DFT results

a-InGaZnO4 (cooling rate 270 K/ps), O atom (bonded to 2 Ga and 1 Zn; 2.54 Å from the defect) at an O vacancy holding one H (charge +1; as H on metal; the missing O was bonded to 1 In, 1 Ga and 1 Zn; nearest metals Ga at 2.0 Å, In at 2.1 Å, Zn at 2.7 Å, In at 3.1 Å and Ga at 3.4 Å) by HSE06 on r2SCAN geometries (remark: such values missed their lab check; a learned potential made the glass) -> ¹⁷O quadrupolar coupling constant C_Q 5.94 MHz